DFT results

With DD-RSH-CAM with spin-orbit coupling, we obtain for ZnIn2SiN4 (Pmn21) a computed excess of the least direct gap over the band gap by DD-RSH-CAM of 0.15 eV. Calculations on monoclinic ordered Ba0.5Ca0.5H2 (P21/m, No. 11) with DD-RSH-CAM with spin-orbit coupling yield a computed excess of the least direct gap over the band gap by DD-RSH-CAM of 0.90 eV. Calculations on tetragonal AgYTe2 (P-421m, No. 113) with DD-RSH-CAM with spin-orbit coupling yield a computed excess of the least direct gap over the band gap by DD-RSH-CAM of 0.03 eV. With DD-RSH-CAM with spin-orbit coupling, we obtain for Ca3MgTe4O16 (P2) a computed excess of the least direct gap over the band gap by DD-RSH-CAM of 0.00 eV. With DD-RSH-CAM with spin-orbit coupling, we obtain for tetragonal Ga2ZnGeN4 (P-42m, No. 111) a computed excess of the least direct gap over the band gap by DD-RSH-CAM of 0.00 eV. Calculations on orthorhombic HgNa2GeO4 (Pmn21, No. 31) with DD-RSH-CAM with spin-orbit coupling yield a computed excess of the least direct gap over the band gap by DD-RSH-CAM of 0.22 eV. Calculations on rhombohedral Ta3HgSrTl3O14 (R-3m, No. 166) with DD-RSH-CAM with spin-orbit coupling yield a computed excess of the least direct gap over the band gap by DD-RSH-CAM of 0.20 eV. With DD-RSH-CAM with spin-orbit coupling, we obtain for triclinic Al13MgNaTe20 (P1, No. 1) a computed excess of the least direct gap over the band gap by DD-RSH-CAM of 0.03 eV. Calculations on mullite-type Al4Bi2O9 with DD-RSH-CAM with spin-orbit coupling yield a computed excess of the least direct gap over the band gap by DD-RSH-CAM of 0.00 eV. With DD-RSH-CAM with spin-orbit coupling, we obtain for Al2BiSb (I-42d) a computed excess of the least direct gap over the band gap by DD-RSH-CAM of 0.00 eV. Calculations on orthorhombic aluminum phosphide (Pbca, No. 61) with DD-RSH-CAM yield a computed excess of the least direct gap over the band gap by DD-RSH-CAM of 0.25 eV. With DD-RSH-CAM with spin-orbit coupling, we obtain for In3AlP4 (P-43m) a computed excess of the least direct gap over the band gap by DD-RSH-CAM of 0.00 eV. With DD-RSH-CAM with spin-orbit coupling, we obtain for monoclinic ordered AgAlTe1.5Se0.5 (C2, No. 5) a computed excess of the least direct gap over the band gap by DD-RSH-CAM of 0.00 eV. With DD-RSH-CAM with spin-orbit coupling, we obtain for layered hexagonal MoMgN2 a computed excess of the least direct gap over the band gap by DD-RSH-CAM of 1.05 eV. With DD-RSH-CAM with spin-orbit coupling, we obtain for monoclinic TaSr2Rb3O6 (C2/m, No. 12) a computed excess of the least direct gap over the band gap by DD-RSH-CAM of 0.02 eV. Calculations on trigonal Cd2HgF6 (P-3m1, No. 164) with DD-RSH-CAM with spin-orbit coupling yield a computed excess of the least direct gap over the band gap by DD-RSH-CAM of 0.00 eV.